First-principles data

formula  case  functional  remark  ΔE_ads relative to the clean surface (positive = weaker adsorption) [eV]
CH3CH2OH on CH2CHCH2/Ru(0001) at a precoverage of 2.9 CH2CHCH2/nm²  1.02 nm² cell  RPBE//rev-vdW-DF2  the same calculation in rev-vdW-DF2 missed its lab check on clean surfaces; it binds differently on the clean surface  0.35